Calculated properties

| Compound | Space group | Theory | Average atomic basin volume of calcium from Bader analysis [Å3] | Average atomic basin volume of cerium from Bader analysis [Å3] | Average atomic basin volume of titanium from Bader analysis [Å3] | Average atomic basin volume of phosphorus from Bader analysis [Å3] |
|---|---|---|---|---|---|---|
| Ca3Ce2TiP6 | C2/m | r2SCAN | 13.8 | 19.3 | 10.7 | 30.8 |